MgZnO2 (R-3m) (-1% biaxial strain in the (0001) plane) was studied in WC, where its electron band mass equals 0.26 m_0.

Within DFT (PBE), 2H-AgGaO2 (P63/mmc) is found to have an electron band mass of 0.30 m_0.

Within rev-vdW-DF2, GeSi3O8 (Immm) (+3% biaxial strain in the (010) plane) is found to have an electron band mass of 0.38 m_0.

Y2HfTiO7 (Cm) (-0.5% biaxial strain in the (100) plane) was studied in DFT (PBEsol) (remark: doubtful: the k-points may have missed a band edge, or a crossing of bands), where its electron band mass equals 3.62 m_0.

Within DFT (LDA), LiSbTe2 (R-3m) is found to have an electron band mass of 0.14 m_0.

GaAlAs2 (Cm) (+1.6% uniaxial strain along [100], other dimensions held) was studied in PW91, where its electron band mass equals 0.07 m_0.

Within PBE+D3(BJ), Rb2FBr (P4/mbm) (+1% uniaxial strain along [100]) is found to have an electron band mass of 0.42 m_0.

Within DFT (PBE), Ge2Si (Imm2) (remark: doubtful) is found to have an electron band mass of 0.13 m_0.

Sc3Ga2N5 (C2/m) (-0.75% biaxial strain in the (100) plane) was studied in DFT (PBEsol), where its electron band mass equals 0.37 m_0.

Rb2BaMgP2O8 (P-3m1) was studied in DFT (PBEsol), where its electron band mass equals 0.42 m_0.

PbZn4S4Se (R3m) was studied in DFT (PBEsol), where its electron band mass equals 0.98 m_0.

Within DFT (PBEsol), Ba2SrZr3O9 (Cmmm) is found to have an electron band mass of 0.48 m_0.

Sr2MgB2O6 (C2/m) (+0.75% biaxial strain in the (010) plane) was studied in DFT (PBE), where its electron band mass equals 0.47 m_0.

Within LAK, a sheet of MoO3 is found to have an electron band mass of 0.82 m_0.

Sn2SiGeO8 (Pmmm) (-0.5% uniaxial strain along [100]) was studied in DFT (PBEsol), where its electron band mass equals 0.22 m_0.

Tl2MgZnH6 (Fm-3m) was studied in DFT (LDA), where its electron band mass equals 0.24 m_0.

LaGdO3 (P3m1) was studied in DFT (r2SCAN) (remark: doubtful), where its electron band mass equals 0.91 m_0.

Within revPBE, Pb3ZrTi2O9 (Pm) (+2.25% biaxial strain in the (001) plane) (remark: doubtful) is found to have an electron band mass of 1.06 m_0.

Within DFT (LDA), Al3PAs2 (P3m1) is found to have an electron band mass of 0.32 m_0.

SnIn2ZrO6 (R32) was studied in mBJ (remark: doubtful), where its electron band mass equals 1.30 m_0.

CdMgTe2 (P3m1) (-1.6% biaxial strain in the (0001) plane) was studied in PBE+D3(BJ), where its electron band mass equals 0.12 m_0.

In4Te2SeS (P3m1) (-4.5% biaxial strain in the (0001) plane, other dimensions held) was studied in PBE+D3(BJ), where its electron band mass equals 0.08 m_0.

Within DFT (PBEsol), CsTlBr2 (P-3m1) is found to have an electron band mass of 0.37 m_0.

Within DFT (r2SCAN), TlAg3Se2 (C2/m) is found to have an electron band mass of 0.33 m_0.